Calculated properties

At the r²SCAN level, C at an interstitial site (C_i) in Fe5Ge [No. 164] shows a binding energy of an extra carbon atom to the host lattice of -1.31 eV, a volume occupied by a single inserted C atom of 4.9 Å^3 and a ΔM_tot of the cell on adding one C atom of -1.87 Bohr magnetons.
At the r²SCAN level, C at an interstitial site (C_i) in CoP3 [No. 204] (remark: with the framework broken) shows a binding energy of an extra carbon atom to the host lattice of -3.18 eV.
According to r²SCAN, C at an interstitial site (C_i) in In2NZr6 [No. 225] has a binding energy of an extra carbon atom to the host lattice of 2.81 eV, a volume occupied by a single inserted C atom of 4.9 Å^3 and a ΔM_tot of the cell on adding one C atom of -4.48 Bohr magnetons.
At the r²SCAN level, interstitial C in Zr6O2N [Pnnm] shows a binding energy of an extra carbon atom to the host lattice of 1.41 eV, a volume occupied by a single inserted C atom of 3.8 Å^3 and a ΔM_tot of the cell on adding one C atom of 0.00 Bohr magnetons.
At the r²SCAN+rVV10 level, C at an interstitial site (C_i) in Hg2MgSe3 [No. 44] shows a binding energy of an extra carbon atom to the host lattice of -4.68 eV, a volume occupied by a single inserted C atom of 3.6 Å^3 and a ΔM_tot of the cell on adding one C atom of 0.00 Bohr magnetons.
At the r²SCAN level, C at an interstitial site (C_i) in LaPd2Pt3 [No. 191] shows a binding energy of an extra carbon atom to the host lattice of -2.21 eV, a volume occupied by a single inserted C atom of 17.5 Å^3 and a ΔM_tot of the cell on adding one C atom of 0.00 Bohr magnetons.
At the r²SCAN level, C at an interstitial site (C_i) in HfN4Ti3 [No. 221] (remark: with one N atom pushed out of its site) shows a binding energy of an extra carbon atom to the host lattice of -4.07 eV and a volume occupied by a single inserted C atom of 10.6 Å^3.
According to r²SCAN, C at an interstitial site (C_i) in Al8NiSc2 [No. 123] has a binding energy of an extra carbon atom to the host lattice of -0.93 eV, a volume occupied by a single inserted C atom of 7.3 Å^3 and a ΔM_tot of the cell on adding one C atom of 0.00 Bohr magnetons.
According to r²SCAN, C at an interstitial site (C_i) in BiLuO2 [No. 166] has a binding energy of an extra carbon atom to the host lattice of -3.28 eV, a volume occupied by a single inserted C atom of 3.6 Å^3 and a ΔM_tot of the cell on adding one C atom of 0.00 Bohr magnetons.
According to r²SCAN, C at an interstitial site (C_i) in MgOSc2 [No. 166] (remark: with one O atom pushed out of its site, with the framework broken) has a binding energy of an extra carbon atom to the host lattice of 1.48 eV.
According to r²SCAN, C at an interstitial site (C_i) in Pd5Si [No. 12] has a binding energy of an extra carbon atom to the host lattice of -1.58 eV, a volume occupied by a single inserted C atom of 8.9 Å^3 and a ΔM_tot of the cell on adding one C atom of 0.00 Bohr magnetons.
At the r²SCAN level, C at an interstitial site (C_i) in IrSi64 [No. 166] (remark: with the framework broken) shows a binding energy of an extra carbon atom to the host lattice of -1.83 eV.
According to r²SCAN, C at an interstitial site (C_i) in Co7Ga3 [No. 12] has a binding energy of an extra carbon atom to the host lattice of -1.10 eV, a volume occupied by a single inserted C atom of 6.5 Å^3 and a ΔM_tot of the cell on adding one C atom of -1.4 Bohr magnetons.
At the r²SCAN level, C at an interstitial site (C_i) in NTiZr2 [No. 71] shows a binding energy of an extra carbon atom to the host lattice of 1.82 eV, a volume occupied by a single inserted C atom of 3.6 Å^3 and a ΔM_tot of the cell on adding one C atom of 0.00 Bohr magnetons.
According to r²SCAN, C at an interstitial site (C_i) in 6H-perovskite Ba3CaO9Ru2 has a binding energy of an extra carbon atom to the host lattice of -2.37 eV, a volume occupied by a single inserted C atom of 17.2 Å^3 and a ΔM_tot of the cell on adding one C atom of 2 Bohr magnetons.
At the r²SCAN level, C at an interstitial site (C_i) in Ni2Si3 [No. 194] shows a binding energy of an extra carbon atom to the host lattice of -2.81 eV, a volume occupied by a single inserted C atom of 4.6 Å^3 and a ΔM_tot of the cell on adding one C atom of 0.00 Bohr magnetons.
According to r²SCAN, C at an interstitial site (C_i) in NZr3 [No. 167] has a binding energy of an extra carbon atom to the host lattice of 1.54 eV, a volume occupied by a single inserted C atom of 2.5 Å^3 and a ΔM_tot of the cell on adding one C atom of 0.00 Bohr magnetons.
At the r²SCAN level, C at an interstitial site (C_i) in Pt2Mo-type Ni2V shows a binding energy of an extra carbon atom to the host lattice of -0.33 eV, a volume occupied by a single inserted C atom of 7.3 Å^3 and a ΔM_tot of the cell on adding one C atom of 0.00 Bohr magnetons.
According to r²SCAN, interstitial C in V4GaC3 [P63/mmc] has a binding energy of an extra carbon atom to the host lattice of -2.50 eV, a volume occupied by a single inserted C atom of 5.5 Å^3 and a ΔM_tot of the cell on adding one C atom of 0.00 Bohr magnetons.
According to r²SCAN, C at an interstitial site (C_i) in GeS4Si [No. 82] (remark: with one S atom pushed out of its site, with the framework broken) has a binding energy of an extra carbon atom to the host lattice of -2.89 eV.
According to r²SCAN, the C self-interstitial (C_i) in C2HfTi2 [No. 166] has a binding energy of an extra carbon atom to the host lattice of 1.57 eV, a volume occupied by a single inserted C atom of 1.1 Å^3 and a ΔM_tot of the cell on adding one C atom of 0.00 Bohr magnetons.